Computed values

Substitutional Be (BeC) in cubic diamond (C) (charge -1, spin 1/2, about C3v symmetry, nucleus: C with 4 C at 1.53 to 1.55 Å, 4.02 Å from the atom with the most spin, mean of 3 alike) was studied in hybrid DFT (HSE06), where its smallest-magnitude principal value of the ¹³C hyperfine tensor equals 4.09 MHz, its intermediate-magnitude principal value of the ¹³C hyperfine tensor equals 4.26 MHz, its ¹³C hyperfine principal value A$_{zz}$ (largest in magnitude) equals 12.2 MHz and its core-polarization correction to the ¹³C Fermi-contact hyperfine coupling equals -2.48 MHz.
Within ωB97M-V/SMD//B3LYP-D4, the wet-etch step in which OH⁻, with N(CH$_3$)$_4$⁺ present, breaks the Si-Si bond of SiF$_2$-Si on an edge of a ten-atom silicon cluster terminated by H (cluster model of the (100) Si face), in aqueous solution (extra explicit H2O: 3, etchant: 1 mol/L, preassociated, mechanism: associative) (remark: this method missed its lab check; no saddle was found, so a constrained structure stands in for it) is found to have a Gibbs free energy difference ΔG at 25 °C of transition state 1 (Si-O formation accompanied by H transfer) with respect to the sum of the isolated reactants of 33.9 kJ mol⁻¹.
Within PBEsol ΔSCF on r2SCAN+rVV10 geometries, an N atom (bonded to N) of intact adsorbed N2 on bare Co(0001) (coverage 1.19 per nm²) is found to have a N 1s core-level binding energy relative to E$_F$ (calibrated against one experimental peak) of 398.81 eV.
the intermediate in the aqueous cleavage of the Si-N bond of SiH(OH)2-NHSiH3 (a cluster model of silicon nitride) by OH⁻ with N(CH3)4⁺ (3 further explicit waters, etchant at 1 mol/L, its parts already together, associative path; at this point: adduct) was studied in B3LYP-D4/C-PCM, where its Si–N distance to the leaving group equals 1.746 Å.